Calculated properties

crystal  case  functional  remark  lower limit of the transition-state imaginary vibrational frequency [cm^-1]
α-cristobalite SiO2(101) with 4.9 single silanols per nm²  etch step (*NH)SiF3 + HCl(g) → *NH2 + SiClF3(g) (HCl breaking the last Si-N back bond), 1.63 nm² cell  r²SCAN+rVV10  the reference surface relaxed to a lower form; the saddle covers only a later part of the step; so low a frequency is only rough  43